First-principles data

| formula | system | functional | remark | quadrupole interaction constant C_Q of the ⁷¹Ga nucleus [MHz] |
|---|---|---|---|---|
| amorphous InGaZnO4 cooled from the melt at 270 K/ps | Ga atom (bonded to 4 O; 3.72 Å from the defect) at an O vacancy holding two H (charge 0; as two H on metals; the missing O was bonded to 1 In, 1 Ga and 2 Zn; nearest metals Ga at 1.9 Å, Zn at 2.1 Å, Zn at 3.1 Å, In at 3.3 Å and In at 3.4 Å) | HSE06 on r2SCAN geometries | such values missed their lab check; a learned potential made the glass; includes a lasting rearrangement of the glass | 23.0 |